Computed values

amorphous Ta2O5 with 4.7 OH per nm², full inhibitor layer of (dimethylamino)trimethylsilane (bound by SiMe3(NMe2) + H* → SiC3H9* + C2H7N), 1.27 nm² cell, 3.9 molecules per nm² | r2SCAN+rVV10 (remark: one patch of a glass that a learned potential made; the slab has a lower form) | mean interatomic distance of the Si-O bonds to the surface: 1.66 Å | Bader charge of the largest adsorbed moiety of a molecule, averaged over the molecules: 0.86 e | dipole moment change per cell with respect to the uninhibited surface (positive end outward = positive): 0.23 e Å
methylated amorphous SiO2 (a model of SiOCH), with 2.8 Si-CH3 and 1.4 OH per nm², full inhibitor layer of hexamethyldisilazane (bound by SiMe3(NHSiMe3) + H* → SiC3H9* + SiC3H11N), 1.45 nm² cell, 0.7 molecules per nm² | r2SCAN+rVV10 (remark: another form might fill its gaps; one patch of a glass that a learned potential made; the slab may have a lower form) | mean interatomic distance of the Si-O bonds to the surface: 1.66 Å | Bader charge of the largest adsorbed moiety of a molecule, averaged over the molecules: 0.87 e | dipole moment change per cell with respect to the uninhibited surface (positive end outward = positive): 0.18 e Å
clean a-Al₂O₃ surface, full inhibitor layer of (dimethylamino)trimethylsilane (bound by SiMe3(NMe2) → SiC4H12N* + CH3*), 0.9 molecules per nm² in a 1.11 nm² surface cell | r2SCAN+rVV10 (remark: one more molecule would fit; one patch of a glass that a learned potential made) | mean interatomic distance of the Si-O bonds to the surface: 1.66 Å | mean interatomic distance of the Si-Al bonds to the surface: 2.61 Å | mean interatomic distance of the N-Al bonds to the surface: 2.02 Å | Bader charge of the largest adsorbed moiety of a molecule, averaged over the molecules: 0.87 e | dipole moment change per cell with respect to the uninhibited surface (positive end outward = positive): 1.25 e Å
O-precovered Mo(110) (θ = 0.5 ML, threefold hollows, 2×1 structure), inhibitor layer of (dimethylamino)trimethylsilane (bound by SiMe3(NMe2) → SiC3H9* + C2H6N*), 0.6 molecules per nm² in a 1.82 nm² surface cell | r2SCAN+rVV10 (remark: sensitive to the site) | mean interatomic distance of the Si-O bonds to the surface: 1.71 Å | Bader charge of the largest adsorbed moiety of a molecule, averaged over the molecules: 0.85 e | dipole moment change per cell with respect to the uninhibited surface (positive end outward = positive): 0.85 e Å
amorphous HfO2 with 6.7 OH per nm², inhibitor layer of butyl(dimethylamino)dimethylsilane (bound by SiMe2(nBu)(NMe2) + H* → SiC6H15* + C2H7N), 1.19 nm² cell, 0.8 molecules per nm² | r2SCAN+rVV10 (remark: one patch of a glass that a learned potential made) | mean interatomic distance of the Si-O bonds to the surface: 1.63 Å | Bader charge of the largest adsorbed moiety of a molecule, averaged over the molecules: 0.82 e | dipole moment change per cell with respect to the uninhibited surface (positive end outward = positive): -0.04 e Å
Cu2O(100) with 5.6 bridging OH per nm² (a model of copper's native oxide), inhibitor layer of (dimethylamino)trimethylsilane (bound by SiMe3(NMe2) + H* → SiC3H9* + C2H7N), 1.43 nm² cell, 0.7 molecules per nm² | r2SCAN+rVV10 | mean interatomic distance of the Si-O bonds to the surface: 1.65 Å | Bader charge of the largest adsorbed moiety of a molecule, averaged over the molecules: 0.82 e | dipole moment change per cell with respect to the uninhibited surface (positive end outward = positive): 0.09 e Å
amorphous TiO2 with 4.1 OH per nm², full inhibitor layer of bis(dimethylamino)dimethylsilane (bound by SiMe2(NMe2)2 + H* → SiC4H12N* + C2H7N), 1.46 nm² cell, 2.0 molecules per nm² | r2SCAN+rVV10 (remark: one patch of a glass that a learned potential made) | mean interatomic distance of the Si-O bonds to the surface: 1.66 Å | mean interatomic distance of the N-Ti bonds to the surface: 2.46 Å | Bader charge of the largest adsorbed moiety of a molecule, averaged over the molecules: 0.90 e | dipole moment change per cell with respect to the uninhibited surface (positive end outward = positive): 0.75 e Å